We ran MACE-MPA-0 (machine-learned potential) on HfO4Si (Fmmm, No. 69) (uniaxially strained by -2.4% along [010]) and found that its ΔE vs. the undeformed cell is 2.139 meV/atom and its uniaxial normal stress (compression negative) is -1.151 GPa.
We ran PW91 on B2 ClCs ((111) biaxial strain, ε = +1%) and found that its ΔE vs. the undeformed cell is 0.132 meV/atom and its average in-plane stress (tensile positive) is 0.217 GPa.
When GePt8Si7 (Pm, No. 6) ((001) biaxial strain, ε = +2.4%) is calculated with SevenNet-0 (machine-learned potential), the ΔE vs. the undeformed cell is 6.589 meV/atom and the average in-plane stress (tensile positive) is 2.753 GPa.
When AsIn2P (Pmn2_1, No. 31) (+1% strain along the [100] axis, no transverse cell relaxation) is calculated with GFN1-xTB (tight binding), the ΔE vs. the undeformed cell is 0.781 meV/atom and the uniaxial normal stress (compression negative) is 0.883 GPa.
We ran DFT (PBEsol) on MgO5Zn4 (P3m1, No. 156) ((0001) biaxial strain, ε∥ = +1%, ε⊥ = 0) and found that its ΔE vs. the undeformed cell is 2.042 meV/atom and its average in-plane stress (tensile positive) is 3.101 GPa.
When 1T-Se2Sn ((0001) biaxial strain, ε = +1%) is calculated with PET-OMat-S+D3(BJ) (machine-learned potential), the ΔE vs. the undeformed cell is 0.852 meV/atom and the average in-plane stress (tensile positive) is 0.432 GPa.
When BaO6SrTi2 (Fm-3m, No. 225) ((001) biaxial strain, ε = +1.5%) is calculated with rigid-ion Morse (force field), the ΔE vs. the undeformed cell is 3.836 meV/atom and the average in-plane stress (tensile positive) is 3.216 GPa.
We ran SevenNet-l3i5 (machine-learned potential) on AuNi3 (R-3m, No. 166) ([1-100]–[11-20] shear strain: +0.75%) and found that its ΔE vs. the undeformed cell is 0.137 meV/atom and its σ_shear is 0.446 GPa.
When AgF5Li4 (C2/m, No. 12) ((001) biaxial strain, ε = +1.5%) is calculated with PET-MAD-S 1.6+D3(BJ) (machine-learned potential), the ΔE vs. the undeformed cell is 1.423 meV/atom and the average in-plane stress (tensile positive) is 1.540 GPa.
When Cu3Ni (Cmmm, No. 65) ((100) biaxial strain, ε∥ = +2.4%, ε⊥ = 0) is calculated with EAM (force field), the ΔE vs. the undeformed cell is 13.55 meV/atom and the average in-plane stress (tensile positive) is 7.454 GPa.
We ran DFT (PBEsol) on MgCd4Zn3O8 (Pm) (+1.2% uniaxial strain along [001]) and found that its ΔE vs. the undeformed cell is 0.466 meV/atom and its uniaxial normal stress (compression negative) is 0.943 GPa.
When MoSi6W2 (C2/m, No. 12) ((001) biaxial strain, ε = -4.5%) is calculated with PET-OMAD-S (machine-learned potential), the ΔE vs. the undeformed cell is 89.69 meV/atom and the average in-plane stress (tensile positive) is -25.75 GPa.